First-principles data

BSE on r2SCAN predicts that CuBe2GaSe4 in I-4 (element: Be, site: Be2) has a depth of the Be K edge's first peak under the conduction band by the Bethe-Salpeter equation of -0.3 eV and a linear dichroism of the Be K edge of 6.10 Mb.